Computed values

compound  system  method  remark  intensity-weighted band centre (harmonic) [cm^-1]
(101)-oriented alpha-cristobalite SiO<sub>2</sub> with 4.9 Q3 Si-OH surface sites per nm²  band of the Si-O stretch of OH bonded to Si (mixed with the motion of the slab's own bonds; the higher in wavenumber of 2 such; 2 modes per cell) at the reacting site after the step O-SiMe3* + HfCl4 → O-HfCl3* + SiMe3Cl (earlier: SiMe3(NMe2) binds at O-H and loses NMe2 as HNMe2), cell covering 1.6 square nanometres  DFT-PBEsol  such values missed their lab check in r2SCAN+rVV10; the product may have lower forms  969